DFT results

ferroelectric LN, strontium at the lithium position by r2SCAN → QTAIM charge of the Sr atom with the defect in the +1 charge state 1.57 e